Calculated properties

[DFT-LDA] triclinic Pt3Ni3Pd2Fe2 (space group P1): near-Fermi-level density of states (DOS, window half-width ≈ 0.4 eV) = 1.050 states/eV per atom, spin polarization near the Fermi level = -39.29 %, maximum spin magnetic moment on a single atom = 2.973 Bohr magnetons
[WC] orthorhombic Ag2ZnMgCs2S4 (space group C222) (remark: doubtful): directional harmonic mean hole mass ⟨1/mh*⟩⁻¹ = 0.754 m₀
[optB88-vdW] trigonal TiHfP (space group P31m): near-Fermi-level density of states (DOS, window half-width ≈ 0.4 eV) = 0.841 states/eV per atom
[DFT (r2SCAN)] tetragonal Al3GaSc12 (space group P4/mmm), neutral native Sc interstitial (Sc(i)), 32-site supercell: maximum change in position of a host atom = 1.636 Å
[DFT-LDA] rhombohedral Al3InP2Sb2 (space group R3m), substitutional Sn on the Sb site (Sn(Sb)) (next to 4 Al), 1 out of 8 (remark: doubtful: the moment doesn't fit the electron count, so bands are partly filled on this k-mesh): total spin magnetic moment of the cell = 0.511 Bohr magnetons, maximum spin magnetic moment on a single atom = 0.136 Bohr magnetons
[r2SCAN+D3(BJ)] trigonal Sc2S3 (space group P-3m1), two-dimensional (2D) nanosheet, 3L: CBM effective mass = 0.81 m₀
[GAM] tetragonal Ni4HfMg3 (space group P4/mmm), (1 1 0) surface plane, thickness t = 10.9 Å: calculated electronic band gap = 0.00 eV
[r2SCAN+SOC] hexagonal Sn2Al3PtCa3 (space group P-62m), (10-10) surface plane, thickness t = 12.5 Å: near-Fermi-level density of states (DOS, window half-width ≈ 0.2 eV) = 0.449 states/eV per atom